DFT results

BaAl2Si2 (space group P-3m1, #164) by DFT (r2SCAN) → bare plasma frequency ωpl 1.31 eV, RMS Fermi velocity 3.83 ×10⁵ m/s, ρ·λ 116 ×10⁻¹⁶ Ω m², lowest plasma frequency ωp 0.82 eV, max. plasma freq. 1.50 eV, ρ0λ along the best axis 92.3 ×10⁻¹⁶ Ω m²
Cr3GaC (space group Cmcm, #63) by DFT (r2SCAN) → bare plasma frequency ωpl 2.55 eV, RMS Fermi velocity 2.30 ×10⁵ m/s, ρ·λ 18.4 ×10⁻¹⁶ Ω m², lowest plasma frequency ωp 1.53 eV, max. plasma freq. 3.23 eV, ρ0λ along the best axis 12.4 ×10⁻¹⁶ Ω m²
MgZr5Sn3 (space group P63/mcm, #193) by DFT (r2SCAN) → bare plasma frequency ωpl 2.48 eV, RMS Fermi velocity 2.59 ×10⁵ m/s, ρ·λ 23.2 ×10⁻¹⁶ Ω m², lowest plasma frequency ωp 1.46 eV, max. plasma freq. 3.77 eV, ρ0λ along the best axis 11.2 ×10⁻¹⁶ Ω m²
TiPS (space group Immm) by DFT (r2SCAN) → bare plasma frequency ωpl 1.43 eV, RMS Fermi velocity 3.21 ×10⁵ m/s, ρ·λ 87.0 ×10⁻¹⁶ Ω m², lowest plasma frequency ωp 0.63 eV, max. plasma freq. 2.18 eV, ρ0λ along the best axis 40.9 ×10⁻¹⁶ Ω m²
MgZn2Al2 (space group I4/mmm, #139) by DFT (r2SCAN) → bare plasma frequency ωpl 7.06 eV, RMS Fermi velocity 11.8 ×10⁵ m/s, ρ·λ 12.3 ×10⁻¹⁶ Ω m², lowest plasma frequency ωp 4.32 eV, max. plasma freq. 8.09 eV, ρ0λ along the best axis 9.59 ×10⁻¹⁶ Ω m²
Pt3In (space group P63/mmc, #194) by DFT (r2SCAN) → bare plasma frequency ωpl 3.80 eV, RMS Fermi velocity 3.26 ×10⁵ m/s, ρ·λ 12.6 ×10⁻¹⁶ Ω m², lowest plasma frequency ωp 3.18 eV, max. plasma freq. 4.79 eV, ρ0λ along the best axis 8.71 ×10⁻¹⁶ Ω m²
YGe2 (space group Cmcm) by DFT (r2SCAN) → bare plasma frequency ωpl 5.21 eV, RMS Fermi velocity 7.14 ×10⁵ m/s, ρ·λ 14.5 ×10⁻¹⁶ Ω m², lowest plasma frequency ωp 2.73 eV, max. plasma freq. 6.43 eV, ρ0λ along the best axis 10.0 ×10⁻¹⁶ Ω m²
Ti2NbIn2 (space group C2/m, #12) by DFT (r2SCAN) → bare plasma frequency ωpl 2.66 eV, RMS Fermi velocity 2.74 ×10⁵ m/s, ρ·λ 21.7 ×10⁻¹⁶ Ω m², lowest plasma frequency ωp 2.17 eV, max. plasma freq. 3.18 eV, ρ0λ along the best axis 15.4 ×10⁻¹⁶ Ω m²